DFT results

When the (0 0 1) face of Zr2MgO5 (No. 63) (15.6 Å thick layer) is calculated with HSE06@PBE, the electron affinity is 1.26 eV.

When a 2D slab of Bi2SSeTe (No. 160) (2-layer) is calculated with PBEsol+D3(BJ) (remark: doubtful), the electron affinity is 4.52 eV.

We ran LAK on the (111) surface of antifluorite Na2S (Fm-3m) (11.3 Å film) and found that its electron affinity is 1.30 eV.

We ran PBEsol+D3 on the (0 0 1) face of alpha-Sn (4.9 Å thick hydrogen-passivated film) and found that its electron affinity is 3.73 eV.

When a sheet of MoSeTe (P63mc) (1 layer) is calculated with PBE+D3(BJ) (remark: doubtful), the electron affinity is 4.11 eV.

We ran GGA-PBEsol on the (11-20) face of ordered Mg0.5Zn0.5O (No. 160) (6.5 Å thick layer) and found that its electron affinity is 3.57 eV.

When a 2D slab of ordered ZrNCl0.5Br0.5 (No. 160) (2-layer) is calculated with LDA (remark: doubtful), the electron affinity is 4.59 eV.

We ran GGA-PBEsol on the (1 1 0) face of ordered Sc0.6Ga0.4N (No. 139) (4.4 Å thick layer) and found that its electron affinity is 3.37 eV.